Crystal, Symmetry, Case, Theory, Remark, Result
L12 Pt₃V, -, "Mg_Pt center, 8.33% Mg doping", AM05, -, average DOS within approximately ±0.4 eV of the Fermi level 0.934 states/eV per atom; spin polarization ratio near the Fermi energy 74.32 %; net magnetic moment of the simulation cell (spin only) 6.395 Bohr magnetons; highest spin moment of any atom 1.532 Bohr magnetons
ReNb₂TaS₈, "Imm2, No. 44", "P_S center (site 3 of 4), substituted fraction x = 1/16", rev-vdW-DF2, -, average DOS within approximately ±0.4 eV of the Fermi level 0.406 states/eV per atom
Sc₆AsP₂Sb₃, "C2/m, No. 12", -, DFT-HSE06, -, average DOS within approximately ±0.4 eV of the Fermi level 0.142 states/eV per atom
Ni9Si2Sb, P4/mmm, -, r2SCAN+rVV10, "doubtful: the average over energy may be far from the value at the Fermi level itself, and can even change the other way", average DOS within approximately ±0.4 eV of the Fermi level 0.579 states/eV per atom
Sr2Pt4PdGa3, P-4m2, "Cd substituting for Ga (8-fold site), 1 in 12", DFT-HSE06, -, average DOS within approximately ±0.4 eV of the Fermi level 0.325 states/eV per atom
Sc₆Ge₂N, "Fm3̄m, No. 225", -, BEEF-vdW, -, average DOS within approximately ±0.4 eV of the Fermi level 1.060 states/eV per atom
Ga₅MgO₈, "F4̄3m, No. 216", "N_O center (next to 4 Ga), 6.25% N doping", OFR2, -, average DOS within approximately ±0.4 eV of the Fermi level 0.050 states/eV per atom
GaPd₆La₂, "C2/m, No. 12", -, rMS-RPBEl, -, average DOS within approximately ±0.4 eV of the Fermi level 0.373 states/eV per atom
Zn₄Mg₄Ba₃, "I4̄2m, No. 121", -, DFT-r2SCAN, -, average DOS within approximately ±0.4 eV of the Fermi level 0.786 states/eV per atom
Pd₅FeSb, "P4/mmm, No. 123", -, TM, -, average DOS within approximately ±0.4 eV of the Fermi level 0.464 states/eV per atom; highest spin moment of any atom 3.396 Bohr magnetons
Ti2Pt, I4/mmm, "Ag substituting for Pt, 1 in 9", DFT-r2SCAN, -, average DOS within approximately ±0.4 eV of the Fermi level 0.646 states/eV per atom
ordered Hf₁.₅Zr₀.₅Pd, "P4mm, No. 99", "neutral Zr_Hf center (next to 9 Hf and 5 Pd), supercell size: 24 atoms", WC, -, average DOS within approximately ±0.4 eV of the Fermi level 0.692 states/eV per atom
Pt₂Si, "P6̄2m, No. 189", "Al_Pt center (11-fold site), 8.33% Al doping", DFT-r2SCAN, -, average DOS within approximately ±0.4 eV of the Fermi level 0.202 states/eV per atom
θ-TaN, -, "Nb_Ta center, 25% Nb doping", TPSS, -, average DOS within approximately ±0.4 eV of the Fermi level 0.071 states/eV per atom
SnAu₂Ca₅, "Fmmm, No. 69", "neutral V_Sn center, supercell size: 32 atoms", DFT-PBEsol, -, average DOS within approximately ±0.4 eV of the Fermi level 0.695 states/eV per atom
Pt₃S₂Se₂Te₂, "P3m1, No. 156", "As_S center (site 2 of 2), substituted fraction x = 1/8", optB88-vdW, -, average DOS within approximately ±0.4 eV of the Fermi level 0.292 states/eV per atom
Fe₅Si₃, "P6₃/mcm, No. 193", "Pd_Si center, 16.7% Pd doping", DFT-PBEsol, -, average DOS within approximately ±0.4 eV of the Fermi level 0.834 states/eV per atom; spin polarization ratio near the Fermi energy -41.07 %; net magnetic moment of the simulation cell (spin only) 18.78 Bohr magnetons; highest spin moment of any atom 2.506 Bohr magnetons
IrB, "Pnma, No. 62", -, DFT-PBEsol, -, average DOS within approximately ±0.4 eV of the Fermi level 0.131 states/eV per atom
SrYSb, I4/mmm, "P substituting for Sb, 25% P", DFT (LDA), -, average DOS within approximately ±0.4 eV of the Fermi level 1.030 states/eV per atom
BiCu₃S₄, "I4̄2m, No. 121", "neutral Hᵢ center, supercell size: 32 atoms", vdW-DF3-opt1, -, average DOS within approximately ±0.4 eV of the Fermi level 0.552 states/eV per atom
Bi₃In₃Se₈, "R3̄m, No. 166", "Te_Bi center, substituted fraction x = 1/6", optB88-vdW, -, average DOS within approximately ±0.4 eV of the Fermi level 0.260 states/eV per atom
Ti₄C₃O, "Cmmm, No. 65", -, r2SCAN+D3(BJ), -, average DOS within approximately ±0.4 eV of the Fermi level 0.305 states/eV per atom
FeTa₃, "Pm3̄n, No. 223", "neutral Ta_Fe center, supercell size: 32 atoms", BEEF-vdW, -, average DOS within approximately ±0.4 eV of the Fermi level 0.840 states/eV per atom
BiPd₂Ba₅, "Fmmm, No. 69", "neutral Bi_Pd center, supercell size: 32 atoms", DFT-PBEsol, -, average DOS within approximately ±0.4 eV of the Fermi level 0.779 states/eV per atom